DFT results

Formula & System & Theory & ΔE_sub [eV] \\
\hline
chalcopyrite magnesium germanium arsenide & Ni_{Ge} center, on 1 of 8 sublattice sites & DFT-r2SCAN & 1.72 \\